{"formula": "Sr2Pd2FeRuGe4", "sg": "C222", "xc": "vdW-DF2", "remark": "doubtful", "net magnetic moment μ [Bohr magnetons per atom]": 0.19}